Calculated properties

L12 Fe<sub>3</sub>Pd by r²SCAN => D(E) averaged from about 0.2 eV below to about 0.2 eV above E<sub>F</sub> 0.973 states/eV per atom, mean carrier speed at the Fermi energy 3.165 10⁵ m/s, spin polarization around the Fermi energy -74.28 %, maximum local spin moment 3.029 Bohr magnetons
monoclinic GaSb<sub>3</sub>Se<sub>3</sub>Te<sub>3</sub> (Cm) by PBE+D3(BJ) (remark: doubtful) => D(E) averaged from about 0.2 eV below to about 0.2 eV above E<sub>F</sub> 0.049 states/eV per atom
tetragonal RhAuBi<sub>4</sub> (I422) by SCAN => D(E) averaged from about 0.2 eV below to about 0.2 eV above E<sub>F</sub> 0.506 states/eV per atom
Ir2Pd (I4/mmm) by PBEsol => D(E) averaged from about 0.2 eV below to about 0.2 eV above E<sub>F</sub> 1.325 states/eV per atom